Crystal & Space group & Case & Functional & min. optical phonon freq. at Γ (imag. as negative) [cm^-1] \\
\hline
hexagonal BN & P-6m2, No. 187 & -2.4% biaxial strain in the (0001) plane, other dimensions held & GFN1-xTB (tight binding) & 11.64 \\
ZnHgSeTe & R3m & on the lattice of CdHgSeTe & PET-OMat-S (machine-learned potential) & 35.30 \\